DFT results

Cs$_{3}$Er$_{2}$NpS$_{6}$ (space group C2/m) / r2SCAN+rVV10 / m$_{e}$* at 11° from a 0.45 m₀ / electron effective mass along b 0.48 m₀ / effective mass of electrons at an angle of 11° to the normal of the ab plane 0.61 m₀
CsTlCoCl$_{6}$ (space group C2) / r2SCAN+U+rVV10 / m$_{e}$* at 2° from a 1.9 m₀ / effective mass of electrons at an angle of 2° to the normal of the ab plane 2.4 m₀ / electron effective mass along b 3.1 m₀
LiPbGaF$_{6}$ (space group P312) / r2SCAN / electron effective mass in the ab plane 0.84 m₀ / conduction-band effective mass along c 0.75 m₀
YAgSe2 (space group P3m1) / r2SCAN+rVV10 / electron effective mass in the ab plane 0.70 m₀ / conduction-band effective mass along c 1.8 m₀
Li$_{2}$AgAlF$_{6}$ (space group R3) / r2SCAN / electron effective mass in the ab plane 0.67 m₀ / conduction-band effective mass along c 0.65 m₀
AgBi$_{3}$Se$_{5}$ (space group C2/m) / r2SCAN+rVV10 / electron effective mass along b 0.11 m₀ / effective electron mass at 9° to the a* axis 0.52 m₀ / conduction-band effective mass at 9° from the c axis 0.98 m₀
C$_{18}$H$_{14}$N$_{4}$O$_{2}$ (space group P-1) / r2SCAN+rVV10 / electron effective mass at 15° from [1−1−1] 0.92 m₀ / effective electron mass at 22° to the a* axis 3.2 m₀ / electron effective mass at 17° from [11−1] 8.0 m₀
C$_{11}$H$_{9}$Cl$_{2}$NO$_{5}$ (space group P-1) / r2SCAN+rVV10 / effective electron mass at 8° to the a* axis 19 m₀
Cs$_{2}$PbCrCl$_{6}$ (space group I4/m) / r2SCAN+U+rVV10 / electron effective mass in the ab plane 4.1 m₀
C$_{9}$H$_{13}$ClCuN$_{2}$O$_{3}$ (space group P2$_{1}$) / r2SCAN+rVV10 / conduction-band effective mass along the [10−1] axis 2.9 m₀
K$_{3}$AgPu$_{2}$S$_{6}$ (space group C2/m) / r2SCAN+rVV10 / m$_{e}$* at 3° from a 9.1 m₀ / electron effective mass along b 10 m₀
Rb$_{5}$PaSe$_{5}$ (space group C2/m) / r2SCAN+rVV10 / electron effective mass along b 29 m₀
Zr$_{2}$Ni$_{2}$InSb (space group I-42d) / r2SCAN / electron effective mass in the ab plane 0.64 m₀ / conduction-band effective mass along c 0.59 m₀
SrMnO2Br (space group Cmcm) / r2SCAN+U / conduction-band effective mass along c 0.89 m₀ / electron effective mass along [100] 32 m₀
TlLa$_{2}$IO$_{8}$ (space group C2/m) / r2SCAN / m$_{e}$* at 7° from a 0.35 m₀ / effective mass of electrons at an angle of 7° to the normal of the ab plane 0.83 m₀ / electron effective mass along b 1.1 m₀
C$_{2}$H$_{10}$N$_{2}$Nd$_{2}$O$_{16}$S$_{4}$ (space group P-1) / r2SCAN+rVV10 / effective electron mass at 13° to the a* axis 2.3 m₀ / electron effective mass at 11° from the b axis 4.3 m₀